Calculated properties

With r²SCAN, we obtain for a (110)-cut slab of MgO (thickness ≈ 10 Å) a conduction band minimum below the vacuum level of 2.27 eV. Calculations on an atomically thin sheet of Sb2Se3 (No. 62) (1L) with HSE06@PBE yield a conduction band minimum below the vacuum level of 4.15 eV. Experimentally, Sb2Se3 (Pnma) has an electron affinity of 4.15 eV.